Calculated properties

## spinel Zn2SnO4
mBJ results
theoretical widest gap near the Fermi level: 2.195 eV
theoretical gap between filled and empty levels: 2.195 eV

## In3Al5N8 [Pm]
PBE results
theoretical widest gap near the Fermi level: 1.715 eV
theoretical gap between filled and empty levels: 1.715 eV

## cubic BaZrO3
PBE results
theoretical widest gap near the Fermi level: 3.116 eV
theoretical gap between filled and empty levels: 3.116 eV
lab value: band gap 5.3 eV (cubic perovskite)

## Zn6S5Se [P3m1]
PBEsol results
theoretical widest gap near the Fermi level: 1.552 eV
theoretical gap between filled and empty levels: 1.552 eV

## wurtzite AlN [P63mc], ε_biaxial = +1%, strain plane (0001)
HSE06+D3(BJ)-ATM results
theoretical widest gap near the Fermi level: 5.372 eV
theoretical gap between filled and empty levels: 5.372 eV
lab value: unstrained AlN (P63mc): band gap 6.02 eV

## ScB3O6 [C2], lead-on-scandium substitution (Pb_Sc), substitution level 1/4
PBE results
theoretical widest gap near the Fermi level: 3.100 eV
theoretical gap between filled and empty levels: 0.181 eV

## w-BAs, ε_biaxial = -2%, strain plane (0001)
PBEsol results
theoretical widest gap near the Fermi level: 1.026 eV
theoretical gap between filled and empty levels: 1.026 eV
lab value: unstrained BAs (zincblende, F-43m): band gap 1.82 eV

## calcite-type SrCO3 [R-3c], Mg substituting for Sr, 1 in 8
PBEsol+D3(BJ) results
theoretical widest gap near the Fermi level: 4.383 eV
theoretical gap between filled and empty levels: 4.383 eV